formula  space group  system  theory  result
TaAu5  P4/mmm  (110) surface, 4.1 Å film  DFT-LDA  DOS within ~0.2 eV of EF 0.578 states/eV per atom
Sc5Si3  I4/mcm  (101) surface, 9.5 Å thin film  r2SCAN meta-GGA  DOS within ~0.2 eV of EF 0.924 states/eV per atom
LaIrGeN  P4/nmm  (100) surface, 6.0 Å thin film  DFT (PBEsol)  DOS within ~0.2 eV of EF 0.592 states/eV per atom
TiSi2-type titanium digermanide  -  (010) surface, 4.3 Å thin film  r2SCAN meta-GGA  DOS within ~0.2 eV of EF 0.614 states/eV per atom
ScHfSn  P4/nmm  (100) surface, 8.4 Å thin film  r2SCAN+SOC  DOS within ~0.2 eV of EF 0.959 states/eV per atom
Sc5Rh6Ga  Immm  (001) surface, 20.0 Å film  DFT (PBEsol)  DOS within ~0.2 eV of EF 0.482 states/eV per atom
La3RuIn  -  slab model of the (10-10) surface, ~13 Å thick, indexed on the ordered crystal's axes, outermost La replaced by Lu  DFT (PBEsol)  DOS within ~0.2 eV of EF 0.858 states/eV per atom
BaRhIn2  -  slab model of the (001) surface, thickness ≈ 8 Å, Al substituted for the outermost In  SCAN+rVV10  DOS within ~0.2 eV of EF 0.284 states/eV per atom
RhSn2  -  slab model of the (101) surface, thickness ≈ 11 Å, Pb substituted for the outermost Sn  DFT (PBEsol)  DOS within ~0.2 eV of EF 0.579 states/eV per atom
IrRh2CoAl4  R-3m  -  r2SCAN+rVV10  DOS within ~0.2 eV of EF 0.360 states/eV per atom
VNi  P4/nmm  (001) surface, 10.8 Å thin film  PBEsol+SOC  DOS within ~0.2 eV of EF 1.046 states/eV per atom; maximum local spin moment 1.352 μB; maximum absolute local orbital moment 0.017 μB
HfNi6Ge6  P6/mmm  (10-11) surface, 11.4 Å thin film  vdW-DF-cx  DOS within ~0.2 eV of EF 0.751 states/eV per atom
TiV4Pt5  P4/mmm  -  DFT (PBEsol)  DOS within ~0.2 eV of EF 0.748 states/eV per atom; shear modulus (VRH average) 145.5 GPa; modulus of elasticity (Hill average) 367.9 GPa; elastic stiffness c11 540.2 GPa; elastic stiffness c12 95.01 GPa; elastic stiffness c13 155.3 GPa
V2W5  -  slab model of the (001) surface, ≈14-Å-thick layer, film plane {310} in the underlying cubic frame, outermost W exchanged for Ta  r2SCAN meta-GGA  DOS within ~0.2 eV of EF 0.744 states/eV per atom
Ca2Pd6Sn  P-3m1  (0001) surface, 17.9 Å thin film  r2SCAN meta-GGA  DOS within ~0.2 eV of EF 0.300 states/eV per atom
SrMgLaIn  P4mm  (110) surface, 5.6 Å thin film  MVS  DOS within ~0.2 eV of EF 0.914 states/eV per atom
BaSrRhGe  R3m  (11-20) surface, 8.6 Å film  r2SCAN meta-GGA  DOS within ~0.2 eV of EF 0.647 states/eV per atom
Ir5Rh  Amm2  (110) surface, 5.8 Å thin film  HSE06 hybrid DFT  DOS within ~0.2 eV of EF 0.654 states/eV per atom
Fe2Ge  -  slab model of the (10-10) surface, thickness ≈ 11 Å, Ni substituted for the outermost Fe  r2SCAN meta-GGA  DOS within ~0.2 eV of EF 0.660 states/eV per atom; near-EF spin polarization -52.91 %; maximum local spin moment 2.862 μB
Y2IrNi  Fm-3m  (110) surface, 11.9 Å thin film  BLYP  DOS within ~0.2 eV of EF 0.577 states/eV per atom
Hf3Ti3GeSi2  P-62m  (10-10) surface, 18.1 Å thin film  DFT (PBEsol)  DOS within ~0.2 eV of EF 0.779 states/eV per atom
ScZr4N5  -  (110) film, about 10 Å thick ({210} on the underlying cubic axes), with C for the outermost N  DFT (PBEsol)  DOS within ~0.2 eV of EF 0.285 states/eV per atom
La4GaSb  C2/c  (100) surface, 8.2 Å thin film  r2SCAN meta-GGA  DOS within ~0.2 eV of EF 1.286 states/eV per atom
SrLaSi3  Cmcm  -  DFT (PBEsol)  DOS within ~0.2 eV of EF 0.553 states/eV per atom
Sc3Se  Cmcm  (001) surface, 12.7 Å thin film  DFT-LDA  DOS within ~0.2 eV of EF 1.239 states/eV per atom
VRu3  P63/mmc  (0001) surface, 8.4 Å thin film  r2SCAN+SOC  DOS within ~0.2 eV of EF 0.908 states/eV per atom
Ti2VMo2  -  slab model of the (0001) surface, ~14 Å thick, indexed on the ordered crystal's axes, outermost Ti replaced by Hf  HSE06 hybrid DFT  DOS within ~0.2 eV of EF 0.775 states/eV per atom
TiNi2Al5  -  (100) film, about 8 Å thick (on the ordered crystal's own axes)  r2SCAN meta-GGA  DOS within ~0.2 eV of EF 0.500 states/eV per atom
SrCu3Ge2  C2/m  (100) surface, 14.2 Å thin film  r2SCAN+D3(BJ)+SOC  DOS within ~0.2 eV of EF 0.293 states/eV per atom
Fe3As  Pm-3m  (111) surface, 8.3 Å thin film  r2SCAN+rVV10  DOS within ~0.2 eV of EF 0.620 states/eV per atom; near-EF spin polarization -52.60 %; maximum local spin moment 3.014 μB
NbTe2  P63/mmc  sheet, 2 layers  r2SCAN meta-GGA  DOS within ~0.2 eV of EF 0.798 states/eV per atom
Au2Ag12In5  -  slab model of the (100) surface, ~13 Å thick, indexed on the ordered crystal's axes, outermost In replaced by Sn  r2SCAN meta-GGA  DOS within ~0.2 eV of EF 0.325 states/eV per atom